Computed values

## LiNbO3-type LiTaO3, substitutional Pt on the Li site
DD-RSH-CAM results
distance from the Pt atom to its nearest neighbour, O (charge +6): 1.94 Å
displacement of the Pt atom from the lattice site (charge +6): 0.39 Å
distance from the Pt atom to its nearest neighbour, O (charge +5): 1.94 Å
displacement of the Pt atom from the lattice site (charge +5): 0.36 Å
distance from the Pt atom to its nearest neighbour, O (charge +4): 1.95 Å
displacement of the Pt atom from the lattice site (charge +4): 0.34 Å